HSE gives near-interface oxygen vacancy in a-ZrO$_{2}$/a-SiO$_{2}$ (site in the amorphous SiO$_{2}$ film, 3.1 Å off interface 1, CN = 2 (Si)) (remark: one site in one model; a metastable level; this method missed its lab check) a thermodynamic transition level ε(+2/+1) relative to the valence band maximum of amorphous ZrO$_{2}$ of 3.31 eV, an E$_{CBM}$(a-ZrO$_{2}$) − ε(+2/+1) of 1.75 eV, a thermodynamic transition level ε(+2/+1) relative to the valence band maximum of amorphous SiO$_{2}$ of 4.07 eV, an E$_{CBM}$(a-SiO$_{2}$) − ε(+2/+1) of 3.41 eV, a thermodynamic transition level ε(+1/0) relative to the valence band maximum of amorphous ZrO$_{2}$ of 2.39 eV and an E$_{CBM}$(a-ZrO$_{2}$) − ε(+1/0) of 2.67 eV.

HSE predicts that hydrogen interstitial near the heterointerface of an amorphous ZrO$_{2}$ film on amorphous Al$_{2}$O$_{3}$ (distance to interface 1 = 0.6 Å, in a-Al$_{2}$O$_{3}$, CN(O) = 1 at q = +1, CN(Al) = 1 and CN(Zr) = 1 at q = -1) (remark: one site in one model; a metastable level; the H stays a proton, with its electrons on the stack's own atoms; this method missed its lab check) has a thermodynamic transition level ε(+1/0) relative to the valence band maximum of amorphous ZrO$_{2}$ of 4.64 eV, an E$_{CBM}$(a-ZrO$_{2}$) − ε(+1/0) of 0.42 eV, a thermodynamic transition level ε(+1/0) relative to the valence band maximum of amorphous Al$_{2}$O$_{3}$ of 4.67 eV, an E$_{CBM}$(a-Al$_{2}$O$_{3}$) − ε(+1/0) of 0.77 eV, a thermodynamic transition level ε(0/-1) relative to the valence band maximum of amorphous ZrO$_{2}$ of 2.95 eV and an E$_{CBM}$(a-ZrO$_{2}$) − ε(0/-1) of 2.11 eV.